Calculated properties

An In atom (neighbours O at 2.06, 2.13, 2.28, 2.32 and 2.48 Å; H at 1.80 Å; nearest metal Ga at 3.01 Å; 1.8 Å from the defect) at interstitial H (charge -1; as H on metal; nearest metals In at 1.8 Å, Zn at 2.7 Å, Zn at 2.7 Å, Ga at 2.9 Å and Ga at 3.3 Å) in amorphous InGaZnO4 of low density (5.24 g/cm³) was studied in HSE06 ΔSCF on r2SCAN geometries (remark: not checked against measurements; a learned potential made the glass; usually not the lowest form at this charge; without the cell's charged background, about 0.2 eV higher per unit of positive charge), where its core-level In 3d binding-energy shift (relative to its element's mean in the defect-free film) equals -0.46 eV.